r²SCAN on HSE06 geometries gives In(Si)-Va(Si) in Si (charge -2, spin 1/2, about C2h symmetry, nucleus: Si with 4 Si at 2.35 to 2.36 Å, 3.91 Å from the atom with the most spin, mean of 4 alike) a site spin magnetisation (Voronoi-cell integration) of 0.015 electrons.
r²SCAN on HSE06 geometries predicts that Va(Si)-Oᵢ in beta-Si₃N₄ (P6₃/m) (charge -3, spin 1/2, about Cs symmetry, nucleus: Si with 4 N at 1.73 to 1.75 Å, 2.86 Å from the atom with the most spin) has a site spin magnetisation (Voronoi-cell integration) of 0.001 electrons.
PBEsol on HSE06 geometries predicts that B(C)-N(C) in 4H-SiC (P6₃mc) (4H polytype, charge +1, spin 1/2, on the hexagonal site of C and the quasi-cubic site of C, about C1 symmetry, nucleus: Si with 2 C at 1.87 Å, 1 N at 1.91 Å and 1 B at 1.92 Å, 1.92 Å from the atom with the most spin) has a site spin magnetisation (Voronoi-cell integration) of 0.007 electrons.
r²SCAN on HSE06 geometries predicts that the Si(Hf) defect in polar orthorhombic HfO₂ (Pca2₁) (charge +1, spin 1/2, about C1 symmetry, nucleus: Si with 6 O at 1.78 to 1.87 Å, part of the defect, 1.78 Å from the atom with the most spin) (remark: the electron may be partly the host's own) has a site spin magnetisation (Voronoi-cell integration) of -0.013 electrons.